Simulation summary

Ga2Pt3Sr [P6/mmm], neutral V_{Ga}, 36-atom simulation cell, with respect to the elemental phases
functional: HSE06
remark: doubtful: it includes the strain energy of another functional's geometry
ΔEf: 2.3 eV

Y4N2STeSe [Cm]
functional: r2SCAN
density: 4.946 g/cm3
⟨dNN⟩: 2.412 Å
unit-cell parameter a: 13.55 Å
lattice constant b: 3.968 Å
lattice constant c: 10.29 Å
conventional unit cell angle β: 131.0 degrees

YCuBC [P4/nmm]
functional: PBEsol
cell volume per atom: 12 A^3/atom

TlCu2BiCl6 [R-3], Pb substituting for Bi, 1 in 4
functional: PBEsol
substitution energy E_sub: 0.0 eV

NiTiSi [P-62m], neutral V_{Si} (next to 6 Ni and 3 Ti), cell size N_atoms = 27
functional: HSEsol
electronic density of states near the Fermi level (within about 0.4 eV): 0.410 states/eV per atom

CoTi4 [I4/m]
functional: LDA
electronic density of states near the Fermi level (within about 0.2 eV): 1.338 states/eV per atom

Mg3HgTe4 [Cm]
functional: HLE16
mh* (harmonic average over directions): 0.378 m_e

(100)-oriented Al2Ga3As5 surface [I-4m2], 6.0 Å thick film
functional: LDA
remark: doubtful: it includes the strain energy of another functional's geometry
surface energy per unit area: 0.9 J m⁻²